{"formula": "α-cristobalite SiO₂(101) with a single-silanol density of 4.9 nm⁻²", "case": "reaction O-H* + SiMe(NMe2)3 → O-SiMe(NMe2)2* + HNMe2 (first ligand exchange), calculated in a cell of 1.63 square nanometers", "xc": "rev-vdW-DF2//r²SCAN+rVV10", "remark": "not checked against measurements", "E_ads before reaction (negative = bound) [eV]": -0.99, "ΔE from infinitely separated reactants to infinitely separated products [eV]": -1.00, "final-state energy with the by-product desorbed, referenced to the isolated reactants (best site found) [eV]": -1.28, "ΔE (separated reactants → adsorbed products, before desorption) [eV]": -1.31, "ΔE_des (gaseous product) [eV]": 0.31}
{"formula": "otherwise Cl-passivated Ge(001)-2×1 surface", "case": "reaction SiCl4(g) → SiCl3* + Cl* (dissociative adsorption) at the two atoms of one dimer (bare Ge and bare Ge), cell cross-section 2.56 nm² parallel to the surface", "xc": "RPBE//r²SCAN+rVV10", "remark": "not checked against measurements", "reactant adsorption energy (negative if bound) [eV]": 0.28, "energy of reaction, from isolated reactants to product [eV]": 0.17}